WC predicts that Y$_{4}$La (#87) (remark: doubtful: it includes the strain energy of another functional's geometry) has an energy relative to the R-3m structure of 11.46 meV/atom.
PBEsol gives Au$_{2}$PdCoFe$_{4}$ (#139) (at the lattice parameters of Fe$_{4}$CoPdNi$_{2}$) a mean distance to the nearest neighbour of 2.461 Å and a mean distance from the Au site to its 12 nearest neighbours of 2.588 Å.
PBEsol gives Pd$_{7}$LuCa$_{2}$P$_{3}$ (#119) (remark: without LO-TO splitting) a top optical phonon of 383 cm-1.
r2SCAN gives SnPbTeSe (#25) a volume of 31.7 Å³/atom.
RPA@r2SCAN gives calcium dihydride (#136) an energy of formation of -0.54 eV/atom. When CaH2 (Pnma) is measured, the formation enthalpy is -189 kJ/mol (298.15 K).
evGW0@PBEsol predicts that Na3TaF8 (C2/c) (at 2 GPa) has a calculated smallest direct gap of 10.16 eV.
SevenNet-l3i5 (machine-learned potential) gives Ca$_{2}$SeF$_{2}$ (#164) an energy of formation of -3.13 eV/atom.
PBEsol gives CoNi5 (Cmmm) a density of 9.397 g/cm³, a mean distance to the nearest neighbour of 2.438 Å, a lattice constant a of 3.458 Å, a lattice constant b of 10.40 Å, a lattice constant c of 3.464 Å and a mean distance from the Co site to its 12 nearest neighbours of 2.443 Å.
PET-OMat-S (machine-learned potential) gives magnesium indium selenide (#111) an elastic constant C44 of 19.08 GPa, a Poisson's ratio (Hill average) of 0.283, a longitudinal speed of sound in a polycrystal of 3.243 km/s, a transverse speed of sound in a polycrystal of 1.782 km/s and an elastic Debye temperature of 191.2 K.
r2SCAN predicts that PdV$_{2}$Ta$_{6}$ (#71) (+1% strain applied along the [010] axis) has a volume of 16.7 Å³/atom.
HSE06 gives AlNi$_{7}$ (#139) (remark: doubtful) a volume of 11.0 Å³/atom.
PET-OMAD-S (machine-learned potential) predicts that SnPb$_{3}$Cd$_{2}$S$_{6}$ (#156) has a bulk modulus of 61 GPa.
PBEsol gives ZnHgCd$_{4}$Te$_{6}$ (#156) (remark: without LO-TO splitting) a top optical phonon of 182 cm-1.
BLYP predicts that PtCu$_{3}$RuTa (#8) (Cm configuration, 42% heteroatomic pairs) (remark: doubtful: it includes the strain energy of another functional's geometry) has an energy of formation of 0.01 eV/atom.
PBEsol predicts that Al$_{8}$N$_{2}$AsP$_{3}$Sb$_{2}$ (#5) (at the lattice parameters of Ga$_{8}$N$_{2}$AsP$_{3}$Sb$_{2}$) has an onset of strong absorption (10 per μm) of 1.901 eV, a reflectance at 589 nm of 39.55 %, a refractive index at 589 nm of 4.213, an extinction coefficient at 589 nm of 0.838, a refractive index at 193 nm of 1.370 and an extinction coefficient at 193 nm of 2.480.
r2SCAN+D3(BJ) predicts that ZnRbCO$_{3}$F (#187) has a mean electron mass of 0.41 m_e.